First-principles data

- PbIn2Br2I2 (C2/m), +1.6% (100) biaxial strain: r²SCAN lattice parameter a 15.93 angstrom, b lattice parameter 4.542 angstrom, unit-cell parameter c 8.353 angstrom, theoretical density 5.086 g cm⁻³, mean distance to the closest neighbouring atom 3.183 angstrom, shortest bond length from Pb to its first coordination sphere 3.069 angstrom
- CuAu-ordered GaAlN2 (P-4m2), at 10 GPa: r²SCAN lattice parameter a 3.095 angstrom, unit-cell parameter c 4.355 angstrom, theoretical density 4.963 g cm⁻³, mean distance to the closest neighbouring atom 1.878 angstrom, shortest bond length from N to its first coordination sphere 1.863 angstrom, first-shell N bond distance (max.) 1.922 angstrom
- Hf3Ru2Ga (P4/mmm): r²SCAN lattice parameter a 3.257 angstrom, theoretical density 12.91 g cm⁻³, mean distance to the closest neighbouring atom 2.797 angstrom, average distance d_avg from Hf to the 14 nearest atoms 3.010 angstrom
- InAg2NaCl6 (R3): r²SCAN lattice parameter a 6.809 angstrom, unit-cell parameter c 18.15 angstrom, theoretical density 3.870 g cm⁻³, mean distance to the closest neighbouring atom 2.581 angstrom, shortest bond length from Cl to its first coordination sphere 2.533 angstrom, first-shell Cl bond distance (max.) 2.957 angstrom
- FrGaO2 (I-42d), -1.2% biaxial strain in the (001) plane: r²SCAN lattice parameter a 5.893 angstrom, unit-cell parameter c 8.473 angstrom, theoretical density 7.330 g cm⁻³, mean distance to the closest neighbouring atom 2.179 angstrom, shortest bond length from Ga to its first coordination sphere 1.844 angstrom, first-shell Ga bond distance (max.) 1.844 angstrom
- zinc blende GaSb, +2.4% (111) biaxial strain: r²SCAN lattice parameter a 6.210 angstrom, theoretical density 5.315 g cm⁻³, mean distance to the closest neighbouring atom 2.660 angstrom, shortest bond length from Sb to its first coordination sphere 2.660 angstrom, first-shell Sb bond distance (max.) 2.699 angstrom, (111) out-of-plane strain -1.021 %; vs lab value: unstrained GaSb (cubic, F-43m): a = 6.09 Å (single crystal); unstrained GaSb (zincblende, F-43m): density 5.614 g/cm³
- Y6C3Se2S (C2/m), P = 4.5 GPa: r²SCAN lattice parameter a 6.419 angstrom, b lattice parameter 11.12 angstrom, unit-cell parameter c 6.756 angstrom, theoretical density 5.515 g cm⁻³, mean distance to the closest neighbouring atom 2.588 angstrom, shortest bond length from S to its first coordination sphere 2.820 angstrom
- CaAlGeH (P3m1): r²SCAN lattice parameter a 4.146 angstrom, unit-cell parameter c 4.765 angstrom, theoretical density 3.294 g cm⁻³, mean distance to the closest neighbouring atom 2.085 angstrom
- SiC (Imm2): r²SCAN lattice parameter a 3.068 angstrom, b lattice parameter 5.636 angstrom, unit-cell parameter c 5.220 angstrom, theoretical density 2.951 g cm⁻³, mean distance to the closest neighbouring atom 1.753 angstrom, shortest bond length from Si to its first coordination sphere 1.879 angstrom; vs lab value: SiC (hexagonal, P63mc): density 3.2 g/cm³ (300 K)
- Al3B2P3As2 (R3m), +0.75% biaxial strain in the (0001) plane: HSE lattice parameter a 3.686 angstrom, unit-cell parameter c 45.69 angstrom, theoretical density 3.200 g cm⁻³, mean distance to the closest neighbouring atom 2.185 angstrom, shortest bond length from As to its first coordination sphere 2.075 angstrom, first-shell As bond distance (max.) 2.467 angstrom
- NaBC (P-6m2): GGA-PBEsol lattice parameter a 2.807 angstrom, unit-cell parameter c 4.163 angstrom, theoretical density 2.678 g cm⁻³, mean distance to the closest neighbouring atom 1.960 angstrom
- LaPdSi (P-6m2), -1.2% uniaxial strain along [1-100]: r²SCAN lattice parameter a 4.208 angstrom, unit-cell parameter c 4.360 angstrom, theoretical density 6.729 g cm⁻³, mean distance to the closest neighbouring atom 2.701 angstrom, shortest bond length from La to its first coordination sphere 3.244 angstrom, first-shell La bond distance (max.) 3.287 angstrom
- NbCaB4 (P6/mmm): r²SCAN lattice parameter a 3.109 angstrom, unit-cell parameter c 7.490 angstrom, theoretical density 4.668 g cm⁻³, mean distance to the closest neighbouring atom 2.062 angstrom
- Ti2SSe3 (Pm), uniaxially strained by +3% along [100]: rVV10 lattice parameter a 6.201 angstrom, b lattice parameter 3.531 angstrom, unit-cell parameter c 6.122 angstrom, theoretical density 4.519 g cm⁻³, mean distance to the closest neighbouring atom 2.508 angstrom, shortest bond length from Se to its first coordination sphere 2.570 angstrom
- Sr6ZrO8 (Fm-3m), +1.5% uniaxial strain along [111]: r²SCAN lattice parameter a 10.17 angstrom, theoretical density 4.702 g cm⁻³, mean distance to the closest neighbouring atom 2.356 angstrom, shortest bond length from Sr to its first coordination sphere 2.538 angstrom, first-shell Sr bond distance (max.) 2.584 angstrom, avg. transverse strain ε_T -0.355 %
- IrAsTe (P2_13): r²SCAN lattice parameter a 6.205 angstrom, theoretical density 10.97 g cm⁻³, mean distance to the closest neighbouring atom 2.552 angstrom; vs lab value: IrAsTe (pyrite-type derivative): density 11.19 g/cm³ (298 K, X-ray density)